| formula | symmetry | system | functional | remark | result |
|---|---|---|---|---|---|
| pyrochlore Y2Mn2O7 | - | neutral O-site vacancy | DFT-HSE06 | - | change in net spin moment caused by a single vacancy 2 Bohr magnetons |
| CuZn7Al7GeP8S8 | Cm | - | r2SCANh | - | calculated band gap 1.6 eV |
| RbK3Lu3HfO7N | Pmc21 | - | r2SCAN+rVV10 | - | net magnetic moment μ 0.0 Bohr magnetons per atom |
| MgScInS4 | P2/c | (11-1) surface | r2SCAN+rVV10 | - | γ_surf 0.7 J/m2 |
| ReGaSi | I4mm | - | DFT-r2SCAN | - | E_f -0.3 eV/atom |
| Fe2AlB2 | Cmmm | - | DFT-r2SCAN | - | mass per unit volume 5.88 g cm⁻³; energy of cohesion 5.37 eV/atom; DOS(EF) 0.131 per eV per atom |
| NaLa12Sn2VO24 | R3 | - | DFT-r2SCAN | - | E_f -3.3 eV/atom |
| Hf9V11Si10 | P4 | (102) surface | DFT-r2SCAN | - | γ_surf 2.8 J/m2 |
| Rh2Bi3I2 | R-3m | - | r2SCAN+D4 | - | net magnetic moment μ 0.0 Bohr magnetons per atom |
| FeAlCrO4 | Imma | - | DFT-r2SCAN | - | calculated band gap 0.7 eV |
| Sc2Zr7N10 | P63/mmc | - | DFT-r2SCAN | - | shear modulus 114 GPa; Young's modulus 292 GPa |
| Ba7Sr6Hg(O2)14 | P-1 | (021) surface | DFT-r2SCAN | may be polar | γ_surf 0.5 J/m2 |
| Y6HfN6F2 | R-3m | - | r2SCAN+rVV10 | - | bulk elastic modulus 143 GPa |
| Ag6Al8S15 | F23 | - | r2SCAN+rVV10 | - | E_f -0.8 eV/atom |
| Sr3CuO2(O2)2 | P21/c | (100) surface | r2SCAN+U+rVV10 | - | valence band maximum below the vacuum level 4.6 eV |
| Rb2NaPO4 | P213 | - | DFT-r2SCAN | - | net magnetic moment μ 0.0 Bohr magnetons per atom |